First-principles data

Formula & Space group & System & Theory & Remark & Defect formation enthalpy ΔH$_f$ [eV] \\
\hline
Zn$_5$MgS$_4$Se$_2$ & P3m1, no. 156 & neutral zinc vacancy (site 5 of 5), 36-atom cell, μ$_i$ = μ$_i$(pure element) & MACE-MPA-0 (machine-learned potential) & - & 3.6 \\
ordered Sn$_{0.5}$Ge$_{0.5}$O$_2$ & C2/m, no. 12 & neutral oxygen vacancy (next to 1 Ge and 2 Sn), 36-atom cell, μ$_i$ = μ$_i$(pure element) & DFT (PBEsol) & - & 4.1 \\
MnCr$_3$Hf$_2$ & R$\bar{3}$m, no. 166 & neutral hafnium vacancy, 24-atom cell, μ$_i$ = μ$_i$(pure element) & r²SCAN+rVV10 & - & 5.4 \\
Al$_2$Ga$_4$AsSb$_5$ & P1, no. 1 & neutral gallium vacancy (site 2 of 4), 36-atom cell, μ$_i$ = μ$_i$(pure element) & DFT (r2SCAN) & doubtful & 2.7 \\
Sn$_2$Zr$_3$Sc & P$\bar{4}$m2, no. 115 & neutral zirconium vacancy (8-fold site), 24-atom cell, μ$_i$ = μ$_i$(pure element) & SevenNet-l3i5 (machine-learned potential) & - & 1.0 \\
AlGa$_6$P$_3$As$_4$ & Imm2, no. 44 & neutral aluminum on the phosphorus site (site 3 of 3), 28-atom cell, μ$_i$ = μ$_i$(pure element) & DFT (r2SCAN) & - & 3.0 \\
Zn$_2$PBr & I$\bar{4}$2d, no. 122 & neutral hydrogen interstitial, 32-atom cell, μ$_i$ = μ$_i$(pure element) & DFT-LDA & doubtful: it includes the strain energy of another functional's geometry & 1.4 \\
La$_2$Ca$_4$As$_3$O$_2$ & I4/mmm, no. 139 & neutral native oxygen interstitial, 44-atom cell, μ$_i$ = μ$_i$(pure element) & MACE-MPA-0 (machine-learned potential) & - & -4.9 \\
Zn8SSeTe6 & Pmm2, No. 25 & neutral Te self-interstitial, 32-atom cell, from the pure elements & hybrid DFT (HSE06) & doubtful: it includes the strain energy of another functional's geometry & 2.2 \\
ordered Sn$_{0.1}$Ge$_{0.3}$Si$_{0.6}$ & Cm, no. 8 & neutral silicon vacancy (site 4 of 6), 30-atom cell, μ$_i$ = μ$_i$(pure element) & PET-OMat-S (machine-learned potential) & - & 2.8 \\
ordered Hf$_{0.25}$Ti$_{0.75}$Ge & Pmmm, no. 47 & neutral hafnium on the titanium site (next to 8 Ge and 4 Ti), 32-atom cell, μ$_i$ = μ$_i$(pure element) & DFT (r2SCAN) & - & 0.1 \\
Be12Nb & I4/mmm & neutral Be vacancy (12-fold site), 52-atom cell, Nb-rich & MACE-MPA-0 (machine-learned potential) & - & 1.4 \\
MgZn3Se4 & P-43m & neutral Zn vacancy, 32-atom cell, from the pure elements & DFT-LDA & doubtful: it includes the strain energy of another functional's geometry & 3.6 \\
In$_3$AuPd$_5$ & P6$_3$/mcm, no. 193 & neutral gold vacancy, 36-atom cell, μ$_i$ = μ$_i$(pure element) & vdW-DF-C09 & doubtful: it includes the strain energy of another functional's geometry & 1.2 \\
MoW$_2$TaAs$_6$ & Cm, no. 8 & neutral tungsten vacancy (6-fold site), 30-atom cell, μ$_i$ = μ$_i$(pure element) & PET-OMAD-S (machine-learned potential) & - & 2.0 \\
ZrHf$_5$N$_6$ & R32, no. 155 & neutral native nitrogen interstitial, 48-atom cell, μ$_i$ = μ$_i$(pure element) & DFT (r2SCAN) & doubtful & 2.8 \\